According to r²SCAN+SOC, Ag substituting for Hg in Cd3HgTe4 in Amm2 (1 in 4) (remark: doubtful: it includes the strain energy of another functional's geometry) has a substitution energy of 0.57 eV.